First-principles data

HfRhNiZn (#119) by HSE -> near-Fermi-level density of states (DOS, window half-width ≈ 0.4 eV) 0.290 states/eV per atom
La6IrCoPt2 (#146), Y-on-La substitution (Y_La) (site 2 of 2), on 1 of 24 sublattice sites by r²SCAN (remark: doubtful: two programs disagree under PBEsol) -> c lattice constant 19.91 Å
BaSi2 (P4332), Ge substituting for Si, 1 in 32 by mBEEF -> calculated largest spacing between adjacent energy levels near the Fermi level 0.390 eV, calculated occupied-unoccupied gap 0.390 eV; vs experiment: undoped BaSi2 (phase not stated): band gap 1.3 eV (approximate value)
arsenic monosulfide (AsS) (#19), neutral native As interstitial (As_i), 32-atom cell, As-rich growth conditions by PET-OMat-S+D3(BJ) (machine-learned potential) -> energy of formation 0.7 eV